{"compound": "strontium calcium hydride SrCaH4", "space_group": "Pmc21", "method": "BLYP+D3(BJ)", "ΔH_f [eV per atom]": -0.9}